At the harmonic transition-state theory on rev-vdW-DF2 level, the splitting of surface-bound CH3CHCH3 into surface-bound CH3CCH3 and one hydrogen adatom on the molybdenum/silicon-terminated (110) face of tetragonal MoSi2 (remark: this method missed its lab check on barriers) shows a log10 of the forward rate constant in s⁻¹ (200 °C) of 7.0, a log10 of the forward rate constant in s⁻¹ (300 °C) of 8.0, a log10 of the forward rate constant in s⁻¹ (400 °C) of 8.8 and a log10 of the backward rate constant in s⁻¹ (300 °C, per site at unit coverages) of 6.8.
According to r2SCAN on r2SCAN+rVV10 geometries, a C atom (in C6H18BiClSbSi2; bonded to 3 H and Si; one of 6 alike) of the adsorbed product of the step O-BiCl2* + Sb(SiMe3)3 → O-BiCl(Sb(SiMe3)2)* + SiMe3Cl (earlier: BiCl3 binds at O-H and loses Cl as HCl) on α-cristobalite SiO2 (101) with silanol number α_OH = 4.9 nm⁻² (single silanols) (coverage 0.61 per nm²) (remark: the product may have lower forms) has a Bader charge of C (ground state) of -0.73 e and a range of the initial-state C 1s shifts over the like atoms (highest less lowest) of 0.72 eV.